Simulation summary

At the rev-vdW-DF2//r2SCAN+rVV10 level, the reaction O-H* + MoO2Cl2 → O-MoO2Cl* + HCl at a full inhibitor layer of (dimethylamino)trimethylsilane (bound by SiMe3(NMe2) + H* → SiC3H9* + C2H7N; 2.7 per nm²) on amorphous WO₃ with 4.1 OH/nm² (model of the native oxide on W) (surface cell area 1.46 nm²) (remark: not checked against measurements; from a constrained structure, not a true saddle; one patch of a glass that a learned potential made; the products lie above the transition state) shows a transition-state energy (relative to the separated reactants) of 1.20 eV and a shift of the transition-state energy by the inhibitor (inhibited less uninhibited surface, each at its best site) of 1.31 eV.
At the optB88-vdW//r2SCAN+rVV10 level, the reaction O-[C3H9Si]* + MoF6 → O-MoF5* + [C3H9Si]F at a full inhibitor layer of (dimethylamino)trimethylsilane (bound by SiMe3(NMe2) + H* → SiC3H9* + C2H7N; 2.8 per nm²) on amorphous SiO2 with 4.1 OH per nm² (1.45 nm² cell) (remark: not checked against measurements; one patch of a glass that a learned potential made; the slab has a lower form) shows a transition-state energy (relative to the separated reactants) of 1.35 eV, an activation barrier (from the adsorbed state) of 1.80 eV, a reaction energy (from the separated reactants to the adsorbed products) of -0.58 eV and a reaction energy (from the separated reactants to the separated products) of -0.07 eV.